Calculated properties

Within r²SCAN+rVV10 with HSE06 band edges, MoSe2(0001) covered by hexagonal YSi2(10-10) (remark: this method failed a lab check: a barrier's change between two metals on one substrate) is found to have a Φ_Bn of 0.494 eV and a Φ_Bp of 0.908 eV.
I4/mmm Pt2Si(100) on I-42m Cu2CdSnTe4(103) was studied in r²SCAN+rVV10 with HSE06 band edges (remark: this method failed a lab check: a barrier's change between two metals on one substrate), where its Φ_Bn equals 0.266 eV and its Φ_Bp equals 0.246 eV.
Within r²SCAN+rVV10 with HSE06 band edges, BaMg2As2(0001) covered by TiRe(111) (remark: this method failed a lab check: a barrier's change between two metals on one substrate) is found to have a Φ_Bn of 0.274 eV and a Φ_Bp of 1.30 eV.
Within r²SCAN+rVV10 with HSE06 band edges, Ge(110) covered by Nb(110) (remark: this method failed a lab check: a barrier's change between two metals on one substrate) is found to have a Φ_Bn of 0.563 eV and a Φ_Bp of 0.108 eV.